Calculated properties

At the ωB97M-V//ωB97X-D3(BJ) level, the gas-phase dissociation PhCOOH⁻ → Ph + HOCO⁻ (parent molecule: benzoic acid) (remark: not checked against measurements) shows a ΔE of dissociation at 0 K of 3.29 eV.
According to ωB97M-V//ωB97X-D3(BJ), the gas-phase dissociation c-C3F6⁺ (rearranged) → C3F5⁺ (SMILES F[C]1C(F)(F)C1(F)F) (rearranged) + F (parent molecule: hexafluorocyclopropane) (remark: not checked against measurements) has a ΔE of dissociation at 0 K of 1.48 eV.
At the ωB97M-V//ωB97X-D3(BJ) level, the gas-phase fragmentation [Mo(C₆H₆)(CO)]⁺ → [Mo(C₆H₆)]⁺ + CO (remark: not checked against measurements; far from the other functionals) shows a ΔE of dissociation at 0 K of 1.40 eV.
According to ωB97M-V//ωB97X-D3(BJ), the gas-phase dissociation MoMeCl4⁺ (rearranged) → MoMeCl3 + Cl⁺ (remark: not checked against measurements) has a ΔE of dissociation at 0 K of 7.02 eV.
According to ωB97M-V//ωB97X-D3(BJ), the gas-phase dissociation ZrCl3(NHMe)⁺ → ZrCl2(NHMe)⁺ + Cl (remark: not checked against measurements) has a ΔE of dissociation at 0 K of 2.92 eV.
At the ωB97M-V//ωB97X-D3(BJ) level, the gas-phase dissociation HfF3(NMe2)⁻ → HfF2(NMe2) + F⁻ (remark: not checked against measurements) shows a ΔE of dissociation at 0 K of 3.63 eV.
According to ωB97M-V//ωB97X-D3(BJ), the gas-phase dissociation AlF3(SMe2)⁺ (in loosely held pieces) → AlF3⁺ + Me2S (remark: not checked against measurements; unsure, as CCSD(T) disagrees) has a ΔE of dissociation at 0 K of 5.88 eV.
According to ωB97M-V//ωB97X-D3(BJ), the gas-phase dissociation GaCl(OiPr)⁻ → GaCl⁻ + OiPr (remark: not checked against measurements) has a ΔE of dissociation at 0 K of 4.06 eV.
According to ωB97M-V//ωB97X-D3(BJ), the gas-phase dissociation P(CF3)⁺ (rearranged) → P + CF3⁺ (remark: not checked against measurements) has a ΔE of dissociation at 0 K of 3.67 eV.
At the ωB97M-V//ωB97X-D3(BJ) level, the gas-phase dissociation MeOCH2CH2OMe⁺ → CH3OCH2CH2OCH2⁺ (rearranged) + H (parent molecule: 1,2-dimethoxyethane) (remark: not checked against measurements) shows a ΔE of dissociation at 0 K of 1.31 eV.
According to ωB97M-V//ωB97X-D3(BJ), the gas-phase reaction HC₃N⁻ → NCC + CH⁻ (parent molecule: cyanoacetylene) (remark: not checked against measurements) has a ΔE of dissociation at 0 K of 8.05 eV.
According to ωB97M-V//ωB97X-D3(BJ), gas-phase bond cleavage in WF₅(SH)⁻ yielding WF₄(SH) + F⁻ (remark: not checked against measurements) has a ΔE of dissociation at 0 K of 4.15 eV.